First-principles data

[r²SCAN] β-diniobium carbide, dilute Cu impurity: heat of solution of Cu = 2.68 eV, heat of solution of Cu at saturation = 2.68 eV, change of volume by one atom of Cu = -3.7 Å³, excess of the heat at saturation over that from the element = 0.00 eV
[the study of a defect (r2SCAN, against HSE06's band edges, with one trapped carrier's self-interaction removed)] rhombohedral neodymium aluminate, Be dopant on an Al site (Be_{Al}): defect's formation energy in mid-gap, under the growth that favours it = 0.67 eV
[r2SCANh] TcTi₁₅Pb₈O₃₉N (#8): calculated band gap with spin-orbit coupling = 2.02 eV, density = 5.90 g/cm³, energy above competing phases = 71 meV/atom
[r2SCANh] Ag15CuNbP15N32 (P1): formation energy = -0.2 eV per atom
[r2SCAN+rVV10] ZnCrB₂O₆ (#148): density = 4.48 g/cm³, energy above competing phases = 69 meV/atom, cohesive energy = 5.79 eV/atom
[HSE06] AgNa₃O (#221): formation energy = -0.6 eV per atom
[HSE06] WK₄O₅ (#79): calculated band gap = 4.9 eV
[r²SCAN] W₇TiSi₁₃N₂₈ (#146): volume = 11 Å³ per atom
[HSE06] CuLaBaTe₃ (#62): calculated least direct gap = 1.19 eV, calculated band gap with spin-orbit coupling = 1.01 eV
[r²SCAN] Zr₂InLuN₂ (#194), neutral N vacancy (V_{N}), μ_N at the N-rich limit: formation energy = 4.3 eV
[r2SCANh] SnZn₇Cu₁₆Si₈Te₁₆S₁₆ (#3): formation energy = -0.4 eV per atom
[r²SCAN] TaTi₂C₂Sb₂ (#166): magnetic moment = 0.0 μB per atom
[G₀W₀@r2SCAN (with r2SCAN's spin-orbit coupling added)] Cd₄Ca₇As₄Te₅ (#166): calculated least direct gap by G0W0 with spin-orbit coupling = 1.56 eV, calculated excess of the least direct gap over the band gap by G0W0 with spin-orbit coupling = 0.00 eV
[RPBE] Ta₂Ba₃O₇ (001) (#139), slab: large: adsorption energy of H by RPBE = -0.36 eV
[GGA-PBEsol] Nb₂Zr₂LiGe₂O (#129): bulk modulus = 120 GPa
[r²SCAN] AlHf₃C₂ (#12): bulk modulus = 174 GPa
[r²SCAN] TaSn₅O₈ (#117): volume = 17 Å³ per atom
[r2SCAN+rVV10] LaCu3 (R-3m), (11-26) surface: surface energy = 1.3 J/m²
[r2SCAN+rVV10] Cd₂TlLiSe₄ (#121): formation energy = -0.7 eV per atom
[r2SCAN+D4] LaC₉ (0001) (#164): work function = 3.7 eV
[r²SCAN] WNb₂B₂ (#127): density = 10.60 g/cm³, cohesive energy = 7.33 eV/atom, states at Fermi level = 0.249 per eV per atom
[r2SCAN+rVV10] KPtVO4 (C2/m): density = 5.19 g/cm³, energy above competing phases = 79 meV/atom, cohesive energy = 5.24 eV/atom
[HSEsol] AlMgGeN₃ (#4): volume = 11 Å³ per atom
[the study of adsorption in HSE06 (starting from r2SCAN's structures)] NiCuZn2 (Fm-3m), (110) surface: adsorption energy of H by HSE06 = -0.43 eV, adsorption energy of CH3 by HSE06 = 1.00 eV, adsorption energy of H less that of CH3 by HSE06 = -1.43 eV